First-principles data

reaction CoCp2(g) + SiCl4(g) + 3 H2(g) → CoSi(s) + 2 CpH(g) + 4 HCl(g) / RPBE//rev-vdW-DF2 (remark: this method missed its lab check, putting depositions too far uphill) / E_elec(products) − E_elec(reactants): 1.09 eV / reaction free energy ΔG(T = 200 °C, p_i = 1 bar for each gas): 0.34 eV / reaction free energy ΔG(T = 300 °C, p_i = 1 bar for each gas): 0.15 eV / reaction free energy ΔG(T = 400 °C, p_i = 1 bar for each gas): -0.03 eV
slab of Si(110) whose top-layer atoms are each capped with one H, etch step (*Si)(*SiH)2SiH + F(g) → (*Si)(*SiH)2Si• + HF(g) (F• taking H), 1.25 nm² cell / r2SCAN+rVV10 (remark: this method missed its lab check on barriers; a lower path may exist; no saddle was found; semilocal DFT tends to lower or remove radicals' barriers) / activation energy E_a referenced to the path's starting point: 0.00 eV / effective barrier (largest energy rise from an earlier to a later state along the pathway, including desorption): 0.20 eV
3C-SiC (F-43m), Ag on Si's site, 3C polytype, charge -2, spin 1/2, about C3v symmetry, nucleus: C with 3 Si at 1.83 to 1.84 Å and 1 Ag at 2.16 Å, with the most spin / DD-PBE0 on HSE06 geometries / isotropic ¹³C hyperfine coupling constant: 43.2 MHz / dipolar ¹³C hyperfine coupling constant T (A∥ = a_iso + 2T): 37.2 MHz / atomic spin population (Voronoi partitioning): 0.387 electrons
SiCl(CH2)(CH3)2 + HBr abstraction channel of the gas-phase Br + SiCl(CH3)3 reaction / r2SCAN-D4//ωB97X-D3(BJ) (remark: the same calculation in ωB97M-V missed its lab check on activation energies; the saddle lies below the separated products; a lower saddle may exist) / ΔH‡ (298 K, doublet path, vs. separated reactants): 25.3 kJ mol⁻¹
monoclinic HfO2, hafnium-site tantalum adjacent to hafnium-site yttrium (Ta(Hf)–Y(Hf)), charge -1, spin 1/2, about C1 symmetry, nucleus: O with 1 Hf at 2.00 Å, 1 Ta at 2.02 Å and 1 Y at 2.28 Å, 2.02 Å from the atom with the most spin / HSE06 / ¹⁷O A-tensor eigenvalue of smallest magnitude: -2.86 MHz / oxygen-17 hyperfine interaction tensor eigenvalue with the middle absolute value: 8.14 MHz / principal component of A(¹⁷O) with the largest absolute value: 8.86 MHz / A_iso^core(¹⁷O): 1.04 MHz
HCOOH* → CHOH* + O* on Cp-precovered Ir(211) (1.6 Cp/nm²), 1.82 nm² cell / RPBE//rev-vdW-DF2 / forward barrier E_a,fwd, referenced to the adsorbed reactant: 0.66 eV / E_a of the reverse step, with the products adsorbed apart as the reference: 1.24 eV
V2N (P-31m), interstitial antimony diffusion / r2SCAN (remark: not checked against measurements) / E_m in the (001) plane: 2.83 eV / upper bound on the migration barrier for three-dimensional diffusion: 3.39 eV / formation energy of the highest transition state for Sb migration, referenced to bulk Sb: 10.00 eV
bare, unpassivated amorphous InGaZnO4, C atom (in a molecule with no bond to the surface; bonded to 3 H and Si; C-Si 1.90 Å) of intact adsorbed SiMe4, coverage 0.86 per nm² / HSE06 ΔSCF on r2SCAN+rVV10 geometries (remark: its lab check passed, but had no case like this; one small patch, and a learned potential made the glass) / BE(C 1s) relative to E_vac of the surface prior to adsorption (single-line experimental calibration): 290.36 eV
Zn5 on S-deficient monolayer MoS2 (freestanding, one S vacancy per 16 top S sites), lowest form found, unreacted with the surface / rev-vdW-DF2 (remark: the same calculation in r2SCAN+rVV10 missed its lab check; each separated part has a vacancy of its own; a cluster changed between flat and heaped in this method; the flat form isn't level) / cluster binding energy per atom vs. separated adatoms on the surface (positive = bound): 0.07 eV / reaction energy for cluster(N) → cluster(N−1) + isolated adatom, all adsorbed: 0.14 eV / binding energy relative to separate adsorbed clusters of 3 and 2 atoms (positive if bound): -0.21 eV
germanium (100) surface in the 2×1 reconstruction with one hydrogen atom at each end of every dimer, etch step (*Ge)2(*GeH)Ge(NH2) + HCl(g) → (*Ge)2GeCl(NH2) + *GeH2 (HCl breaking the Ge-Ge dimer bond), 1.28 nm² cell / rev-vdW-DF2//r2SCAN+rVV10 (remark: not checked against measurements) / energy of the product state with respect to the non-interacting reactants: -0.63 eV
the reaction CH3OH* → CH3* + OH* on Ru(0001) precovered with 2.9 tmm per nm², 1.02 nm² cell, tmm: trimethylenemethane / RPBE//rev-vdW-DF2 (remark: a lower path, on which other bonds change too, may exist; only an estimate, as no saddle converged) / forward barrier E_a,fwd, referenced to the adsorbed reactant: 2.81 eV / E_a of the reverse step, with the products adsorbed apart as the reference: 2.04 eV / E_TS − E(gas-phase reactant): 2.87 eV
antipolar orthorhombic (Pbca) ZrO2 doped with 6.25 cat.% Nd, charge-compensated by oxygen vacancies on 1.56% of the O sites, clamped to the polar phase's (001) plane at +2% biaxial strain, in its own lowest orientation, one quasi-random Zr30Nd2O63 cell / r2SCAN+rVV10 (remark: not checked against measurements) / minimum pseudocubic lattice parameter: 4.979 Å / intermediate pseudo-cubic cell parameter: 5.185 Å / max(a_pc, b_pc, c_pc): 5.401 Å
antimony-doped Zn2SnO4 (P4122) (Sb on 3.12% of Zn sites, 7.7 × 10²⁰ Sb atoms per cm³), periodic array of neutral dopants, site beside 4 O, at the undoped r2SCAN lattice, site symmetry 2, no spin-orbit coupling / r2SCAN (remark: not checked against measurements) / electron–dopant scattering potential (rms matrix element × cell volume) for states 0.63 Å⁻¹ apart and 1.11 eV from the band edge: 200 eV Å³
amorphous In-Ga oxide (In:Ga = 2:1), 48 In atoms, defect-free, quenched sample 7 / HSE06 on r2SCAN geometries (remark: such values missed their lab check, which had only other elements; a learned potential made the glass) / mean absolute ¹¹⁵In quadrupolar coupling constant C_Q over all sites: 217 MHz / ⟨abs(C_Q)⟩ of ¹¹⁵In over the 13 sites with 5 In–O bonds each: 211 MHz / ⟨abs(C_Q)⟩ of ¹¹⁵In over the 32 sites with 6 In–O bonds each: 224 MHz
zinc-blende ZnS, zinc-site iron (Fe(Zn)) / r2SCAN with HSE06 band edges (remark: a further charge may be stable; this method missed its lab check) / highest thermodynamically stable charge state: 1 e / lower end of the stable charge-state range: -1 e
the reaction N2H4* → 2 NH2* on Rh(111) precovered with 2.5 Me-amd per nm², 1.57 nm² cell, Me-amd: N,N'-dimethylacetamidinate / rev-vdW-DF2 (remark: this method missed its lab check on clean surfaces' barriers; the clean surface's cell may differ in width) / ΔΔE_TS (covered − clean, each vs. gas phase): 0.44 eV
wurtzite ZnS alloyed with Mg at 16.7% of the cation sites, stress-free, one quasi-random Zn40Mg8S48 cell, lowest unconstrained path found for polarization reversal in 48 formula units / r2SCAN+rVV10 (remark: not checked against measurements) / barrier height for polarization switching: 78.9 meV per formula unit
the reaction SiI2N(CH3)2* → N(CH3)2* + SiI2* on Mo/Si-terminated tetragonal MoSi2(110) / harmonic transition-state theory on RPBE//rev-vdW-DF2 (remark: an adsorbate has partly split; the barrier may be far too high, as the path may not begin at the reactant's lowest pose) / decadic logarithm of the forward rate coefficient in s⁻¹ at 200 °C: -3.4 / decadic logarithm of the forward rate coefficient in s⁻¹ at 300 °C: -0.7 / decadic logarithm of the forward rate coefficient in s⁻¹ at 400 °C: 1.3
monoclinic (P21/c) Hf0.5Zr0.5O2 with Na on 6.25% of the cation sites and compensating vacancies on 4.69% of the O sites, stress-free, one quasi-random Hf15Zr15Na2O61 cell / r2SCAN+rVV10 / effective CN of O: 3.4 / mean bond distance of O to its bonded neighbours: 2.129 Å
hydroxylated α-Al2O3(0001), with 15.3 bridging OH per nm², Al atom (bonded to 3 O and Al of the surface) of the adsorbed product of the step O-H* + (O)2AlEt* → (O)3Al* + C2H6 (earlier: AlEt3 monomer binds at O-H and loses Et as C2H6, then the grafted group loses Et as C2H6 to another O-H), coverage 0.73 per nm² / r2SCAN on r2SCAN+rVV10 geometries (remark: the product may have lower forms) / initial-state Bader charge of Al (no core hole): 2.47 e / Bader charge on core-ionised Al, counting the hole's positive charge: 2.88 e / adsorbate Bader electron gain in the core-hole state (overstates charge transfer): 0.59
amorphous In-Ga oxide (In:Ga = 1:5), Ga atom (bonded to 5 O; 3.87 Å from the defect) at an O vacancy holding one H (charge +1; as H on metal; the missing O was bonded to 1 In and 2 Ga; nearest metals Ga at 1.7 Å, Ga at 1.8 Å, In at 2.6 Å, Ga at 3.3 Å and In at 3.7 Å) / r2SCAN (remark: not checked against measurements; a learned potential made the glass; without the cell's charged background, about 0.2 eV higher per unit of positive charge; with the core hole its sign may differ) / initial-state gallium 1s core-electron binding energy minus its mean value in the film without defects: 0.24 eV / initial-state Ga 1s core-level binding energy shift relative to the same atom in the defect-free structure: 0.12 eV
amorphous In-Ga-Zn oxide (In:Ga:Zn = 2:1:1), O atom (neighbours Zn at 1.89 Å (which has 4 O), Zn at 1.89 Å (4 O), In at 2.06 Å (5 O)), defect-free, quenched sample 7, 1 eV broadening, energy scale calibrated to ZnO's measured peak / r2SCAN with a full core hole (remark: not checked against measurements; a learned potential made the glass) / O K-edge XAS peak cross-section (1st of 2 peaks): 0.92 Mb / O K-edge XAS intensity at the top of peak 2 of 2 (as a cross section): 0.75 Mb
GaN, nitrogen-site oxygen adjacent to a missing gallium atom (O(N)–V(Ga)), net spin 1 μB at charge -1 and 0 μB at charge -2 / DD-r2SCAN (remark: such values missed their lab check) / Franck–Condon energy E_FC in final charge state -1, from the ground-state geometry of initial charge state -2: 0.61 eV / dimensionless Huang–Rhys coupling constant S for the defect relaxing in charge state -1 from its charge -2 geometry: 14 / effective vibrational quantum ħΩ at charge -1 along the generalized coordinate Q between charge states -1 and -2: 37 meV / Franck–Condon energy E_FC in final charge state -2, from the ground-state geometry of initial charge state -1: 0.69 eV / dimensionless Huang–Rhys coupling constant S for the defect relaxing in charge state -2 from its charge -1 geometry: 15 / effective vibrational quantum ħΩ at charge -2 along the generalized coordinate Q between charge states -1 and -2: 40 meV
amorphous oxide of In and Ga in the atomic ratio 3:1, 20 O atoms (those within 4 Å of the defect) at an O vacancy with one H 3.2 Å away (charge -1; as H on metal; the missing O was bonded to 4 In; the metals nearest to the vacant site are In at 1.8 Å, In at 1.8 Å, In at 2.4 Å, In at 3.8 Å and In at 3.8 Å) / r2SCAN (remark: not checked against measurements; a learned potential made the glass; metals trap two of the electrons, and in HSE06 such forms are almost never as stable as charge +1; without the cell's charged background, about 0.2 eV higher per unit of positive charge) / average initial-state O 1s core-level binding energy shift relative to the same atoms in the defect-free structure: -0.28 eV
α-cristobalite SiO2(101) surface with 4.9 single silanol groups/nm², reaction O-H* + SnMe(NMe2)3 → O-Sn(NMe2)3* + CH4 (first ligand exchange), 1.63 nm² cell / HSE06-D3(BJ)//r2SCAN+rVV10 with a ωB97M-V cluster correction (remark: r2SCAN+rVV10 missed its lab check on barriers; a barrierless path may exist) / forward barrier from the adsorbed state: 1.61 eV / transition-state energy relative to the separated reactants: 0.27 eV / E(TS) − E(adsorbed products): 2.13 eV
PbTiO3 perovskite, (110) film at +2% biaxial strain, space group P1 / DD-PBE0 on r2SCAN+rVV10 geometries (remark: not checked against measurements) / computed energy band gap: 3.13 eV
the aqueous oxidation of the Ge-Sn bond of GeF3-SnH3 (a cluster model of GeSn) by HO2⁻, 3 further explicit waters, etchant at 1 mol/L, multistep oxidation / PBE0-D3(BJ)/SMD//B3LYP-D4 (remark: this method missed its lab check) / Gibbs energy of the fourth intermediate relative to the separated reactants (with the bond broken and nothing in its place, 25 °C): -33.8 kJ/mol / Gibbs energy of the fifth transition state relative to the separated reactants (Ge-O forms, O-O breaks and H transfer, 25 °C): 22.8 kJ/mol / Gibbs energy ΔG of the post-reactive complex relative to the reactants at infinite separation (25 °C): -393.7 kJ mol⁻¹
uncovered (110) face of molybdenum, C atom (bonded to 3 H and N; C-N 1.47 Å; one of 7 alike) of intact adsorbed Mo(NMe2)4, coverage 0.89 per nm² / r2SCAN ΔSCF on r2SCAN+rVV10 geometries (remark: not checked against measurements; partly dissociated, with a bond stretched by over 18%) / core-level C 1s binding-energy shift (relative to C bonded to 3 H and N in gaseous Mo(NMe2)4, after adding the adsorbate-free surface's work function): -0.57 eV / initial-state part of the C 1s shift (relative to C bonded to 3 H and N in gaseous Mo(NMe2)4, after adding the adsorbate-free surface's work function): 1.80 eV / final-state (screening) part of the C 1s shift (relative to C bonded to 3 H and N in gaseous Mo(NMe2)4, after adding the adsorbate-free surface's work function): -2.37 eV
amorphous In-Ga-Zn-O (In:Ga:Zn = 1:1:2), O atom (bonded to 1 In, 1 Ga and 1 Zn; 3.55 Å from the defect) at an O vacancy holding one H (charge +1; as H on metal; the missing O was bonded to 1 In, 1 Ga and 2 Zn; nearest metals Ga at 1.8 Å, Zn at 2.2 Å, In at 2.5 Å, Zn at 2.9 Å and Ga at 3.2 Å) / r2SCAN (remark: not checked against measurements; a learned potential made the glass; without the cell's charged background, about 0.2 eV higher per unit of positive charge; with the core hole its sign may differ) / initial-state oxygen 1s core-electron binding energy minus its mean value in the film without defects: -0.29 eV / initial-state O 1s core-level binding energy shift relative to the same atom in the defect-free structure: 0.08 eV
reaction Ti(CH3)2Cp2(g) + 2 SiH3CH3(g) → TiSi2(s) + 2 CpH(g) + 4 CH4(g) / CCSD(T) with measured sublimation enthalpies and rev-vdW-DF2's formation energy of the solid / ΔH_298K for the reaction: -1.83 eV
monoclinic ZrO2 (P21/c), vacancy on O's site, fourfold O site, neutral, 1e20 defects/cm³, averaged over directions / PBEsol (partly with r2SCAN force constants) + T-matrix and Boltzmann transport (remark: the same calculation in r2SCAN missed its lab check; the host's anharmonic force constants fit less well than usual; a lower structure may have been missed; this charge state may not be the stable one) / κ_lat(200 K): 16.3 W m-1 K-1 / κ_lat(400 K): 7.66 W m-1 K-1 / κ_lat(600 K): 5.28 W m-1 K-1
bare diamond(100) with an (2×1) reconstruction of symmetric dimers, surface C atom (bonded to 3 C, and to O of the adsorbate; 0.1 Å above the adsorbate-free surface's top heavy atom) beside reacted MeOH (split into CH3O (on C) and H (on C)), coverage 0.99 per nm² / PBEsol ΔSCF on r2SCAN+rVV10 geometries (remark: other products may be lower) / BE(C 1s) relative to E_vac of the surface prior to adsorption (single-line experimental calibration): 292.05 eV / ΔBE(C 1s) vs. the substrate peak: 0.98 eV